Simulation summary

LaScCo2GeSi in No. 44
functional: r2SCAN
remark: doubtful: the cell and its end members may not have kept one structure
ΔH_mix relative to La2Co2GeSi (P4mm) and Sc2Co2GeSi (P4mm): 55.08 meV per atom